First-principles data

formula  space group  functional  remark  relative energy vs. the Pcca polymorph [meV per atom]
lithium hydrosulfide (LiHS)  No. 26  PBEsol+D3(BJ)  doubtful: it includes the strain energy of another functional's geometry  -0.030